Calculated properties

W2TiRuO8 in Pm, No. 6, +1% (001) biaxial strain by DFT-PBE => lattice constant a 4.881 Å, lattice constant b 2.884 Å, lattice constant c 9.544 Å, density 7.968 g/cm³, mean distance to the nearest neighbour 1.938 Å, shortest distance from W to its first shell of neighbours 1.852 Å
BaPbAl4Te8 in P422 by DFT-PBE => lattice constant a 8.476 Å, lattice constant c 6.756 Å, density 5.040 g/cm³, mean distance to the nearest neighbour 2.785 Å